When an unsupported 8-cation-layer (010) slab cleaved from ferroelectric o-ZrO2 (Pca21) (polar axis c, with 2 H2O taken up on each face per 27 Å² cell) is calculated with PBEsol on r2SCAN+rVV10 geometries (remark: not checked against measurements), the relative energy (references: bulk monoclinic P21/c and free H2O, 0 K) is 16.0 meV per cation and the polymorph energy of the bulk from which the slab was cut, measured from the monoclinic (P21/c) bulk is 52.3 meV per cation.